{"compound": "Cd₄Ca₄AsP₃Cl₄", "space_group": "P6̄m2", "method": "revPBE", "remark": "doubtful: it includes the strain energy of another functional's geometry", "energy of mixing from CdCaAsCl and CdCaPCl in the P-6m2 structure [meV/atom]": 0.062}